According to HSE06 on r²SCAN geometries, an O atom (bonded to 2 In and 2 Zn at 1.92 to 2.23 Å) in amorphous InGaZnO4 of low density (5.24 g/cm³) (defect-free, quenched sample 5) (remark: such values missed their lab check; a learned potential made the glass) has a ¹⁷O NMR quadrupolar coupling parameter C_Q of 1.67 MHz.

According to r²SCAN-D4//rev-vdW-DF2, solid Fe(thd)3 (molecular lattice, sp. gr. C2/c, primitive-cell Z = 4, hypothetical packing borrowed from the Sc congener, ordered version of a disordered structure) (remark: the same calculation in rev-vdW-DF2 missed its lab check on differences between like compounds) has a sublimation energy at 0 K without ZPE of 136.3 kJ mol⁻¹, a ΔH_sub(298 K) estimated as ΔE_static − 2RT of 131.4 kJ mol⁻¹ and a D4 vdW part of the vibrationless sublimation energy of 100.9 kJ mol⁻¹.

According to PBEsol ΔSCF on r²SCAN+rVV10 geometries, a Hf atom (bonded to 4 F, and to 2 Cl of the surface) of intact adsorbed HfF4 on Si(100)-(2×1) with two Cl atoms per dimer, one at each end (coverage 0.85 × 10¹⁴ cm⁻²) (remark: not checked against measurements; at best metastable, as a reacted form is lower; less sure, as electrons probably drifted into a level that the hole pulls down; less sure for a transition metal in a compound) has a Hf 4f7/2 XPS peak shift in binding energy, referenced to Hf with 4 bonded F neighbours in HfF4 vapour of -2.34 eV.

According to HSE06 hybrid DFT, an O vacancy near the SiO2/Si3N4 interface (0.2 Å inside amorphous Si3N4 from interface 1, site with 2 bonds to Si, EF set at EV of amorphous Si3N4, exchange with O2 molecules) (remark: one site in one model; the defect moves or rebonds away from this site; not converged with the cell's size; not checked against measurements) has a defect formation energy in charge state +2 of 5.50 eV.

At the LC-ωPBE-D3(BJ)/SMD//B3LYP-D4 with no outer waters level, the aqueous conversion of [Ag(NH2OH)(H2O)3]⁺ (roughly seesaw, singlet, ligand bound by 1 amine N, protonated at O on N) to [Ag(NH2OH)(H2O)]⁺ (linear, singlet, ligand bound by 1 amine N, protonated at O on N) (balanced by liquid water; ligand, in any protonation state: hydroxylamine) (remark: not checked against measurements) shows a ΔG° at 25 °C of -9.5 kJ mol⁻¹.

At the RPBE on r²SCAN geometries level, Zn at an interstitial site in TiAlN2 [#141] (chemically ordered alloy) (remark: not checked against measurements) shows a heat of solution of Zn from bulk zinc of 9.14 eV.

At the r2SCAN meta-GGA level, P42/nmc HfO2 containing 6.25 cation% Mo and compensating cation vacancies on 3.12% of the cation sites (fully relaxed Hf29Mo2O64 supercell, one special quasi-random structure) (remark: the same calculation in r2SCAN+rVV10 missed its lab check; the tetragonal cell is distorted, and is tetragonal only on average) shows a total energy relative to the ferroelectric orthorhombic phase (Pca21) of 24.5 meV per formula unit.

According to r²SCAN with semicore states, a Ga atom (bonded to 4 O at 1.83 to 1.86 Å) (the higher in coupling of 2 such) in amorphous oxide with a metal composition of In:Ga:Zn = 1:3:2 (defect-free quenched configuration #2) (remark: such values missed their lab check; a learned potential made the glass) has a ⁷¹Ga NMR quadrupolar coupling parameter C_Q of 21.2 MHz.

At the r2SCAN meta-GGA level, a random wurtzite Al0.5In0.5N alloy shows a mean q_Bader(Al) of 2.49 e, a mean q_Bader(In) of 1.55 e and a mean q_Bader(N) of -2.02 e.

At the r²SCAN+rVV10//rev-vdW-DF2 level, the elementary step H2* + F* → HF* + H* on tetragonal MoSi2(112) with Si termination (remark: not checked against measurements) shows an energy change of the surface reaction, each species adsorbed on its own of 1.00 eV.

According to TASK, an As vacancy near where Al2O3 meets the cation-terminated (001) face of In0.5Ga0.5As (site bound to 2 Ga and 2 In in In0.5Ga0.5As, 7.9 Å from interface 2, where its lower cation-terminated (001) face meets Al2O3) (remark: one site in one model; the defect moves or rebonds away from this site; includes a wider rearrangement of the stack; not converged with the cell's size; the same calculation in HSE06 missed its lab check) has an effective electron correlation energy, U_eff, of the defect in charge state -2 of -0.04 eV.

According to a mean-field microkinetic model on r²SCAN+rVV10//rev-vdW-DF2 (worse than guessing on published processes), thermal ALD of Mo on Mo(110) from Mo(PhEt)2, then O3, then H2 (doses: 10 Pa for 2 s then 100 Pa for 10 s then 100 Pa for 10 s, with 5 s purges, PhEt: ethylbenzene) (remark: this model missed its lab check; the model has no sink for the precursor's carbon, so any that stays limits growth; saturation is unsure, as dense layers rebuild the surface) has a lower bound of the atomic layer deposition temperature window, scanned over 50–400 °C of 400 °C.

At the HSE06 hybrid DFT level, a Si atom (bonded to 3 O at 1.61 to 1.64 Å and 1 Si at 2.31 Å; 1.5 Å from the defect's centre; 2.1 Å into the amorphous SiO2 from the interface) at an O vacancy (charge 0; 2.5 Å into the amorphous SiO2 from the interface) in a stack of SiO2 on Si(110) (remark: one small model of the interface) shows a silicon partial atomic charge (IAO scheme, ground state) of 1.38 e.

According to optB88-vdW//rev-vdW-DF2, CoSi2(331) surface [#225] (outer planes as cut: Si/Si/Co/Si at depths of 0.0/0.6/0.9/1.2 Å) (remark: not checked against measurements) has a surface formation energy (at mid-range chemical potentials) of 1.9 J/m2.

According to r²SCAN+rVV10, Hf(MeCp)2Me(OMe) adsorbed on bare β-Mo2N(001) (not dissociated, surface concentration 0.69E14 cm-2) (remark: this method missed its lab check; partly dissociated, with a bond stretched by over 18%; the surface is metastable, as it has a lower form; at best metastable, as a reacted form is lower in r2SCAN+rVV10) has an E_ads (negative for stable adsorption) of -2.57 eV.

At the r²SCAN-D4//ωB97X-D3(BJ) level, the gas-phase dissociative electron attachment e⁻ + AsH(tBu) → As(tBu)⁻ + H (remark: not checked against measurements) shows a 0 K thermochemical threshold energy of 2.01 eV.

At the PBE0-D3(BJ) on r²SCAN+rVV10 geometries level, the reaction Si-Si + H2 → Si-H + H-Si of one molecule with one Si-Si bond in amorphous SiC:H dielectric whose H atomic fraction is 42% (represented by Si40C44H60) (attack on Si bonded to 2 C and 2 Si at one representative 2.28 Å bond, displacing Si bonded to 3 C and 1 Si at 103°, 112° and 117° to the breaking bond) (remark: the glass is a bond-switching model) shows a theoretical supercell bandgap at the Γ point prior to insertion of the molecule of 4.35 eV, a theoretical zone-center band gap of the supercell with the intact molecule next to the reaction site of 4.34 eV and a theoretical Γ–Γ gap of the periodic cell in the product configuration of 4.38 eV.

According to r²SCAN on r²SCAN+rVV10 geometries, nitrogen-doped 2H-WS2 (P63/mmc) at a doping level of 7.7×10²⁰ atoms/cm³ (2.08% S-site substitution) (ordered uncharged dopants in a bulk layered crystal, r2SCAN+rVV10-optimized lattice of the undoped material, spin-orbit effects ignored) (remark: not checked against measurements) has an energy of the conduction valley at 0.25 of the way from K to H relative to the band edge (undoped host) of 0.169 eV and a change on doping in the energy of the conduction valley at 0.25 of the way from K to H relative to the band edge of -0.093 eV.

According to LAK, epsilon-Cu3Sn [Pmmn] (r2SCAN structure, axes a < c < b) has a product of bulk resistivity and electron mean free path for current along a, with constant mean free path of 9.54 ×10⁻¹⁶ Ω m², a b-axis ρ₀λ figure of merit in the constant-mean-free-path approximation of 9.36 ×10⁻¹⁶ Ω m², a (ρ₀λ)_c, constant mean free path of 10.4 ×10⁻¹⁶ Ω m² and a resistivity-mean free path product ρλ in the constant-λ approximation (from the orientationally averaged conductivity) of 9.73 ×10⁻¹⁶ Ω m².

At the rev-vdW-DF2 on r²SCAN+rVV10 geometries level, the reaction Si-O + HF → Si-F + H-O of one molecule with one Si-O bond in glassy Al2SiO5 (averaged over 2 representative bonds) (remark: barely checked against measurements; a learned potential made the glass; probably about 0.2 eV too low, to judge by coupled cluster on molecules; the search is unsure in glasses with a metal; the molecule may have easier ways to react; includes the molecule's move from another atom, where it may react more easily) shows a reaction barrier measured from the molecule's most stable state beside the bond of 1.33 eV.

At the r²SCAN molecular dynamics level, the recoil ejection of Cl from the surface of Cl/TiN(100) at a coverage of 11.2 atoms/nm² on the initially bare surface (one trajectory with 3.312 eV imparted along the outward normal to the topmost atom, Cl, held to the surface by 1 Cl-Ti bond, 0.71 nm² surface cell at 0 K) (remark: the fragment may still share charge with the slab where its flight was stopped) shows a maximum restoring force F_max on Cl of 2.13 eV/Å, a displacement of Cl along the outward surface normal at the maximum restoring force of 0.57 Å, a zenith angle of the direction of travel as the ejected Cl clears the surface of 1 deg, a lateral kinetic energy of the Cl atom as it clears the surface of 0.00 eV, a lattice kinetic energy as the departing Cl atom clears the slab of 0.34 eV and a Δr_max of the slab atoms as the ejected Cl comes clear of 0.20 Å.

According to B3LYP-D4/C-PCM, TS1 for Ta–O cleavage by HF in the Ta2O5 cluster model TaO(OH)2-OTaO(OH)2 in aqueous solution (3 further explicit waters, etchant at 1 mol/L, a path on which the metal first binds the new group; at this point: Ta-F forms) has a Ta–O(leaving group) distance of 1.875 Å, a magnitude of the imaginary frequency ν‡ of 120 cm^-1, an internuclear distance of the nascent Ta–F bond of 2.852 Å and a ∠(forming bond, bond to LG) of 73 deg.

According to r2SCAN meta-GGA, an O atom (bonded to 3 In and 1 Ga; 3.65 Å from the defect) at interstitial H (charge -1; as a hydroxyl; nearest metals In at 2.6 Å, Ga at 2.6 Å, In at 2.8 Å, In at 2.8 Å and In at 3.1 Å) in amorphous indium gallium oxide with an atomic In:Ga ratio of 3:1 (remark: such values missed their lab check; a learned potential made the glass; it may ionize in a larger cell; metals trap two of the electrons, and in HSE06 such forms are almost never as stable as charge +1; includes a lasting rearrangement of the glass) has a ¹⁷O NMR quadrupolar coupling parameter C_Q of 2.25 MHz and a quadrupole asymmetry parameter η of 0.37.

At the RPBE on rescaled r²SCAN geometries level, H trapped at a vacancy of Zr in ZrC [Fm-3m] (H next to 5 Zr, host C displaced off the lattice sites, including the vacancy's formation, H taken from H2 gas, removed Zr referred to the pure element) (remark: not checked against measurements) shows a heat of solution without zero-point correction of 6.18 eV and a solution energy including r2SCAN zero-point energy of 6.20 eV.